compound; symmetry; method; theoretical band gap [eV]
Bi₂Sr₄O; I4/mmm; HSE06; 1.4
RuCrTa₂; P4/mmm; HISS; 0.0